Simulation summary

With r2SCAN, we obtain for Pd3LaSi (P4mm) an enthalpy of formation of -0.92 eV atom⁻¹.
Calculations on PbHf2B3 (P-6m2) with r2SCAN yield a net magnetization of 0.00 μB/atom.
With r2SCAN, we obtain for Ir6Mn7NaAs (P4/nmm) a crystal density of 12.35 g/cm3, an energy relative to competing phases of 20 meV per atom, a cohesive energy (E_coh) of 5.11 eV atom⁻¹ and a DOS at EF of 0.44 per eV per atom.
Calculations on Sr3BiN (Pm-3m) with r2SCAN+rVV10 yield a bulk modulus K of 49 GPa.